{"formula": "monoclinic HfO2 (hafnia)", "sg": "P21/c, no. 14", "case": "shear along [-100] on (011) with the remaining stresses relaxed, baddeleyite cell with a < b < c and β = 100°", "xc": "r²SCAN", "distance between the Hf-O neighbours that the load stretches most (at 15.8% shear strain) [Å]": 2.228, "distance between the Hf-O neighbours that the load stretches most (at 17.5% shear strain) [Å]": 2.340}